{"compound": "gaseous Te(SH)2", "system": "name: bis(sulfanyl)tellurium", "method": "ωB97M-V//ωB97X-D3(BJ)", "Te 5p share of the extra electron's orbital in the relaxed anion [%]": 54, "S 3p share of the extra electron's orbital in the relaxed anion [%]": 41, "root-mean-square radius of the extra electron's orbital in the relaxed anion [Å]": 2.3}
{"compound": "gaseous TeMe(SMe)", "system": "name: (methanethiolato)(methyl)tellurium", "method": "ωB97M-V//ωB97X-D3(BJ)", "Te 5p share of the extra electron's orbital in the relaxed anion [%]": 55, "S 3p share of the extra electron's orbital in the relaxed anion [%]": 37, "root-mean-square radius of the extra electron's orbital in the relaxed anion [Å]": 2.4}
{"compound": "gaseous TeI3", "system": "name: tellurium triiodide", "method": "ωB97M-V//ωB97X-D3(BJ)", "Te 5p share of the extra electron's orbital in the relaxed anion [%]": 63, "I 5p share of the extra electron's orbital in the relaxed anion [%]": 36, "root-mean-square radius of the extra electron's orbital in the relaxed anion [Å]": 2.4}
{"compound": "gaseous TeCl(SH)", "system": "name: chloro(sulfanyl)tellurium", "method": "ωB97M-V//ωB97X-D3(BJ)", "Te 5p share of the extra electron's orbital in the relaxed anion [%]": 87, "Cl 3p share of the extra electron's orbital in the relaxed anion [%]": 10, "root-mean-square radius of the extra electron's orbital in the relaxed anion [Å]": 1.8}
{"compound": "gaseous TeF4", "system": "name: tellurium tetrafluoride", "method": "ωB97M-V//ωB97X-D3(BJ)", "Te 5p share of the extra electron's orbital in the relaxed anion [%]": 64, "F 2p share of the extra electron's orbital in the relaxed anion [%]": 30, "root-mean-square radius of the extra electron's orbital in the relaxed anion [Å]": 1.7}
{"compound": "gaseous TeCl(OiPr)", "system": "name: chloro(isopropoxo)tellurium", "method": "ωB97M-V//ωB97X-D3(BJ)", "Te 5p share of the extra electron's orbital in the relaxed anion [%]": 86, "Cl 3p share of the extra electron's orbital in the relaxed anion [%]": 9, "root-mean-square radius of the extra electron's orbital in the relaxed anion [Å]": 1.8}
{"compound": "gaseous TeMe", "system": "name: methyltellurium", "method": "ωB97M-V//ωB97X-D3(BJ)", "Te 5p share of the extra electron's orbital in the relaxed anion [%]": 97, "root-mean-square radius of the extra electron's orbital in the relaxed anion [Å]": 1.8}